r²SCAN+U gives Na5Fe4O9 (space group P-3m1) (remark: the magnetic order is undecided) a maximum on-site magnetic moment of 4.03 μB, a magnetisation μ0M of 0.65 T, an abs((N_↑ − N_↓)/(N_↑ + N_↓)) at EF of 28 % and an energy change from FM to the most stable non-FM ordering of -1 meV per magnetic atom.